First-principles data

## Ti4GaGe7 in I-4m2
r2SCAN results
mean interband ε2 from 800 to 2500 nm: 36

## SnNbSe2 in P63/mmc
r2SCAN results
mean interband ε2 from 800 to 2500 nm: 13

## Y8P3NSe4 in R-3m
r2SCAN results
mean interband ε2 from 800 to 2500 nm: 9.3

## Rh2Ir2Cu in P-3m1
r2SCAN results
mean interband ε2 from 800 to 2500 nm: 85

## ScTaGe in P4/nmm
r2SCAN results
mean interband ε2 from 800 to 2500 nm: 22

## YPt6In in P4/mmm
r2SCAN results
mean interband ε2 from 800 to 2500 nm: 34

## Rh3PdGa4 in Pmmm
r2SCAN results
mean interband ε2 from 800 to 2500 nm: 27

## NbPdPt in Pmmm
r2SCAN results
mean interband ε2 from 800 to 2500 nm: 25

## Ti2NbZn3 in P4/mmm
r2SCAN results
mean interband ε2 from 800 to 2500 nm: 25

## 1T'-TaTe2 in C2/m
r²SCAN+rVV10 results
mean interband ε2 from 800 to 2500 nm: 18

## CaAgGa2Al in I-4m2
r2SCAN results
mean interband ε2 from 800 to 2500 nm: 18

## BaZnBi2 in P4/nmm
r²SCAN+rVV10 results
mean interband ε2 from 800 to 2500 nm: 4.6

## MnCo2CuN in P4/mmm
r2SCAN results
mean interband ε2 from 800 to 2500 nm: 20

## Nb4MoGe3 in I4/mcm
r2SCAN results
mean interband ε2 from 800 to 2500 nm: 40

## Zr3RhPtAuZn3 in P-6
r2SCAN results
mean interband ε2 from 800 to 2500 nm: 37

## La2Pd6SiB in R-3m
r2SCAN results
mean interband ε2 from 800 to 2500 nm: 31

## La2Ni9Al16 in Immm
r2SCAN results
mean interband ε2 from 800 to 2500 nm: 36

## Hf4PdN2 in Cmcm
r2SCAN results
mean interband ε2 from 800 to 2500 nm: 31

## Sr2GaBiSb in Pmmn
r²SCAN+rVV10 results
mean interband ε2 from 800 to 2500 nm: 3.9

## TaFeP in Pnma
r2SCAN results
mean interband ε2 from 800 to 2500 nm: 30

## La2Cu4AlGe3 in P-4m2
r2SCAN results
mean interband ε2 from 800 to 2500 nm: 25

## Sr2Pd6InGe in C2/m
r2SCAN results
mean interband ε2 from 800 to 2500 nm: 26

## Ca2LaCu2Ge2 in R-3m
r²SCAN+rVV10 results
mean interband ε2 from 800 to 2500 nm: 24

## HoIr2Si2 in I4/mmm
r2SCAN results
mean interband ε2 from 800 to 2500 nm: 23

## ErAgSn in P63mc
r2SCAN results
mean interband ε2 from 800 to 2500 nm: 11

## Ti3GaB4 in Pmmm
r2SCAN results
mean interband ε2 from 800 to 2500 nm: 35

## Y2Ir2Ga in C2/c
r2SCAN results
mean interband ε2 from 800 to 2500 nm: 35

## Sc3IrGa2AlGe2 in Amm2
r2SCAN results
mean interband ε2 from 800 to 2500 nm: 13

## BaPt2P2 in P4/nmm
r2SCAN results
mean interband ε2 from 800 to 2500 nm: 12

## PdVSe5 in Cmcm
r²SCAN+rVV10 results
mean interband ε2 from 800 to 2500 nm: 21

## Hf6RuZn5 in Cmmm
r2SCAN results
mean interband ε2 from 800 to 2500 nm: 39

## ZrPt6In in P4/mmm
r2SCAN results
mean interband ε2 from 800 to 2500 nm: 28